Simulation summary

Formula & System & Method & Remark & Result \\
\hline
Pca2_1 Hf$_{0.5}$Zr$_{0.5}$O$_{2}$ (011) slab in vacuum (4 cation layers) & c-axis polarization, alternating hafnium and zirconium planes, uptake of 3 H$_{2}$O per face, negative face gaining 1 H⁺ from the positive face, both per 37 Å² cell & one-shot HSE06 on r2SCAN+rVV10 orbitals and geometries & not checked against measurements; some molecules are loosely bound and turn easily; sensitive to the arrangement of H; the k-mesh can miss a band edge & electron affinity from the bulk CBM at the negative polar surface 1.58 eV \\
freestanding HfO$_{2}$ membrane with (110) faces and 8 cation layers, derived from the tetragonal P42/nmc polymorph & indexed to lattice parameters 3.6, 3.6 and 5.2 Å, clean slab with relaxed in-plane lattice vectors, areas of the bulk-truncated slab & HSE06 on r2SCAN+rVV10 geometries & not checked against measurements; the k-mesh can miss a band edge & bulk-referenced EA on the higher-vacuum-level side of the slab 2.91 eV; EA (bulk band edge, lower-vacuum-level surface) 2.82 eV \\
freestanding (0001)-oriented film of wurtzite GaN (P63mc, 3 cation layers thick) & 2×2 lateral cell of 35 Å², positive face decorated with OH⁻ and negative face with H⁺, 3 per face per cell & HSE06 on r2SCAN+rVV10 geometries & not checked against measurements; sensitive to the arrangement of H; the k-mesh can miss a band edge & electron affinity χ of the positively poled surface, referenced to the bulk conduction band minimum 2.23 eV \\
unsupported ultrathin film of rutile-phase TiO$_{2}$ (P42/mnm) consisting of 10 cation planes parallel to (001) & 2×2 slab, both faces treated alike, 2 × (2 N substituting 3 O) per face, per 84 Å² cell & r2SCAN+rVV10 & not checked against measurements; the k-mesh can miss a band edge & bulk-referenced EA on the higher-vacuum-level side of the slab 4.10 eV; EA (bulk band edge, lower-vacuum-level surface) 3.68 eV \\
a free-standing (001) film of 6 cation layers cut from θ (C2/m) Al2O3 & indexed on a 11.8 × 2.9 × 5.6 Å cell, bare & one-shot HSE06 on r2SCAN+rVV10 orbitals and geometries & not checked against measurements; the k-mesh can miss a band edge & electron affinity (EA) based on the bulk conduction band edge, averaged over the top and bottom surfaces 4.40 eV \\
a free-standing (011) film of 8 cation layers cut from polar orthorhombic (Pca21) ZrO2 & polar axis c, with 3 H2O taken up on each face and 1 × (H⁺ taken off on the positive face and H⁺ added on the negative face) per 38 Å² cell & one-shot HSE06 on r2SCAN+rVV10 orbitals and geometries & not checked against measurements; some molecules are loosely bound and turn easily; sensitive to the arrangement of H; the k-mesh can miss a band edge & electron affinity χ of the positively poled surface, referenced to the bulk conduction band minimum 1.18 eV \\